PBEsol + non-self-consistent spin-orbit coupling on rescaled r2SCAN geometries gives a freestanding 0.66-nm-thick (111)-oriented thin film of elemental rhodium (space group Fm-3m) (3-monolayer film, J ∥ [1-21], 300 K) (remark: not checked against measurements) a G_ball/W (ΔE_F = -0.2 eV) of 18.5 G₀/nm, a G_ball/W (ΔE_F = -0.1 eV) of 18.3 G₀/nm, a G_ball/W (ΔE_F = +0.1 eV) of 16.5 G₀/nm and a G_ball/W (ΔE_F = +0.2 eV) of 16.4 G₀/nm.

PBEsol on rescaled r2SCAN geometries predicts that a freestanding 0.85-nm-thick (0001)-oriented thin film of elemental ruthenium (space group P6_3/mmc) (4-monolayer film, J ∥ [1-100], 300 K) (remark: not checked against measurements) has a G_ball/W (ΔE_F = -0.2 eV) of 20.1 G₀/nm, a G_ball/W (ΔE_F = -0.1 eV) of 19.6 G₀/nm, a G_ball/W (ΔE_F = +0.1 eV) of 20.1 G₀/nm and a G_ball/W (ΔE_F = +0.2 eV) of 17.6 G₀/nm.

PBEsol + non-self-consistent spin-orbit coupling on rescaled r2SCAN geometries predicts that a freestanding 0.46-nm-thick (111)-oriented thin film of trimolybdenum silicide (space group Pm-3n) (7 atomic planes, both outermost planes Si, [1-21] transport at 300 K) (remark: not checked against measurements) has a G_ball/W (ΔE_F = -0.2 eV) of 1.25 G₀/nm, a G_ball/W (ΔE_F = -0.1 eV) of 2.04 G₀/nm, a G_ball/W (ΔE_F = +0.1 eV) of 2.57 G₀/nm and a G_ball/W (ΔE_F = +0.2 eV) of 1.75 G₀/nm.

PBEsol on rescaled r2SCAN geometries predicts that a freestanding 0.75-nm-thick (110)-oriented thin film of cobalt disilicide (space group Fm-3m) (4 atomic layers thick, top surface covered by an ordered chlorine overlayer at 5 atoms nm⁻², T = 300 K, current ∥ [001]) (remark: not checked against measurements) has a conductance per unit width in the ballistic limit of 3.66 G₀/nm, a Sharvin conductance per unit cross section G_Sh/A of 0.377 ×10¹⁵ S/m², a ballistic conductance per area normalized to the bulk value of 0.468, a bulk-normalized conductivity (CRTA, same τ as bulk) of 0.134 and a ballistic conductance normalized to the clean-film value in the same crystallographic direction of 0.561.

r2SCAN gives a freestanding 1.39-nm-thick (110)-oriented thin film of copper (space group Fm-3m) (11-monolayer film, J ∥ [1-10], 300 K) (remark: not checked against measurements) a G_ball/W (ΔE_F = -0.2 eV) of 20.9 G₀/nm, a G_ball/W (ΔE_F = -0.1 eV) of 21.1 G₀/nm, a G_ball/W (ΔE_F = +0.1 eV) of 21.4 G₀/nm and a G_ball/W (ΔE_F = +0.2 eV) of 21.9 G₀/nm.

RPBE on rescaled r2SCAN geometries gives a free-standing 0.75 nm thick (100) film of RuAl (space group Pm-3m) (5 atomic layers, both faces Al-terminated, with 5.6 Cl atoms/nm² adsorbed in an ordered layer on the top face, 300 K, current along [011]) (remark: not checked against measurements) a conductance per unit width in the ballistic limit of 5.90 G₀/nm, a Sharvin conductance per unit cross section G_Sh/A of 0.605 ×10¹⁵ S/m², a ballistic conductance per area normalized to the bulk value of 0.456, a bulk-normalized conductivity (CRTA, same τ as bulk) of 0.436 and a ballistic conductance normalized to the clean-film value in the same crystallographic direction of 1.31.

PBEsol on rescaled r2SCAN geometries predicts that a free-standing 0.61 nm thick (100) film of Al3Sc (space group Pm-3m) (3 atomic layers, both faces Al-terminated, with 6 Cl atoms/nm² adsorbed in an ordered layer on the top face, 300 K, current along [011]) (remark: not checked against measurements) has a conductance per unit width in the ballistic limit of 4.64 G₀/nm, a Sharvin conductance per unit cross section G_Sh/A of 0.589 ×10¹⁵ S/m², a ballistic conductance per area normalized to the bulk value of 1.02, a bulk-normalized conductivity (CRTA, same τ as bulk) of 0.876 and a ballistic conductance normalized to the clean-film value in the same crystallographic direction of 0.833.

PBEsol on rescaled r2SCAN geometries gives a freestanding 1.28-nm-thick (0001)-oriented thin film of tungsten monocarbide (space group P-6m2) (9 atomic planes, both outermost planes W, [1-100] transport at 300 K) (remark: not checked against measurements) a conductance per unit width in the ballistic limit of 6.99 G₀/nm, a Sharvin conductance per unit cross section G_Sh/A of 0.426 ×10¹⁵ S/m², a ballistic conductance per area normalized to the bulk value of 1.40 and a bulk-normalized conductivity (CRTA, same τ as bulk) of 1.44.

r2SCAN predicts that a free-standing 0.68 nm thick (110) film of Ir (space group Fm-3m) (5 atomic layers, with 9.5 Cl atoms/nm² adsorbed in an ordered layer on the top face, 300 K, current along [1-10]) (remark: not checked against measurements; magnetic here, unlike the bulk, perhaps spuriously; functionals differ widely on its moments; the adsorbed atoms are so close that they probably repel and overlap) has a conductance per unit width in the ballistic limit of 12.2 G₀/nm, a Sharvin conductance per unit cross section G_Sh/A of 1.39 ×10¹⁵ S/m², a ballistic conductance per area normalized to the bulk value of 0.693, a bulk-normalized conductivity (CRTA, same τ as bulk) of 0.497, a ratio of majority-spin to total ballistic conductance of 54 % and a ballistic conductance normalized to the clean-film value in the same crystallographic direction of 0.948.

RPBE on rescaled r2SCAN geometries predicts that a freestanding 1.06-nm-thick (110)-oriented thin film of IrAl (space group Pm-3m) (5 atomic layers thick, top surface covered by an ordered hydrogen overlayer at 7.9 atoms nm⁻², T = 300 K, current ∥ [1-10]) (remark: not checked against measurements) has a G_ball/W (ΔE_F = -0.2 eV) of 6.95 G₀/nm, a G_ball/W (ΔE_F = -0.1 eV) of 6.23 G₀/nm, a G_ball/W (ΔE_F = +0.1 eV) of 5.31 G₀/nm and a G_ball/W (ΔE_F = +0.2 eV) of 5.13 G₀/nm.

r2SCAN predicts that a free-standing 0.84 nm thick (10-10) film of MoP (space group P-6m2) (6 atomic layers, unlike faces with the top one P-terminated, with 9.7 H atoms/nm² adsorbed in an ordered layer on the top face, 300 K, current along [0001]) (remark: not checked against measurements) has a conductance per unit width in the ballistic limit of 7.62 G₀/nm, a Sharvin conductance per unit cross section G_Sh/A of 0.702 ×10¹⁵ S/m², a ballistic conductance per area normalized to the bulk value of 0.956, a bulk-normalized conductivity (CRTA, same τ as bulk) of 0.491 and a ballistic conductance normalized to the clean-film value in the same crystallographic direction of 0.938.

RPBE on rescaled r2SCAN geometries predicts that a free-standing 0.67 nm thick (110) film of Mo (space group Im-3m) (3 atomic layers, with 7.1 N atoms/nm² adsorbed in an ordered layer on the top face, 300 K, current along [001]) (remark: not checked against measurements) has a conductance per unit width in the ballistic limit of 7.97 G₀/nm, a Sharvin conductance per unit cross section G_Sh/A of 0.917 ×10¹⁵ S/m², a ballistic conductance per area normalized to the bulk value of 0.736, a bulk-normalized conductivity (CRTA, same τ as bulk) of 0.499 and a ballistic conductance normalized to the clean-film value in the same crystallographic direction of 0.613.

PBEsol + non-self-consistent spin-orbit coupling on rescaled r2SCAN geometries predicts that a freestanding 2.19-nm-thick (100)-oriented thin film of PtAl (space group P2_13) (slab of 18 atomic layers ending in Al/Pt on each side, both truncated 0.92 Å above the next Al/Pt plane, 300 K, current flow along the in-plane <100> axis of lower conductance) (remark: not checked against measurements) has a conductance per unit width in the ballistic limit of 5.05 G₀/nm, a Sharvin conductance per unit cross section G_Sh/A of 0.179 ×10¹⁵ S/m², a ballistic conductance per area normalized to the bulk value of 0.903 and a bulk-normalized conductivity (CRTA, same τ as bulk) of 0.951.

r2SCAN predicts that a freestanding 3.11-nm-thick (110)-oriented thin film of copper dialuminide (space group I4/mcm) (29-layer slab, Al-terminated on both sides, outermost Al–Al interlayer spacing 1.35 Å before relaxation, transport along [001] at 300 K) (remark: not checked against measurements) has a conductance per unit width in the ballistic limit of 35.3 G₀/nm, a Sharvin conductance per unit cross section G_Sh/A of 0.880 ×10¹⁵ S/m², a ballistic conductance per area normalized to the bulk value of 0.790 and a bulk-normalized conductivity (CRTA, same τ as bulk) of 0.657.

PBEsol on rescaled r2SCAN geometries gives a free-standing 1.16 nm thick (110) film of Ag (space group Fm-3m) (8 atomic layers, 300 K, current along [1-10]) (remark: not checked against measurements) a G_ball/W (ΔE_F = -0.2 eV) of 13.6 G₀/nm, a G_ball/W (ΔE_F = -0.1 eV) of 14.3 G₀/nm, a G_ball/W (ΔE_F = +0.1 eV) of 14.3 G₀/nm and a G_ball/W (ΔE_F = +0.2 eV) of 14.0 G₀/nm.

PBEsol on rescaled r2SCAN geometries predicts that a free-standing 0.68 nm thick (110) film of WSi2 (space group I4/mmm) (3 atomic layers, with 5.6 O atoms/nm² adsorbed in an ordered layer on the top face, 300 K, current along [1-10]) (remark: not checked against measurements) has a G_ball/W (ΔE_F = -0.2 eV) of 6.18 G₀/nm, a G_ball/W (ΔE_F = -0.1 eV) of 6.84 G₀/nm, a G_ball/W (ΔE_F = +0.1 eV) of 4.53 G₀/nm and a G_ball/W (ΔE_F = +0.2 eV) of 3.69 G₀/nm.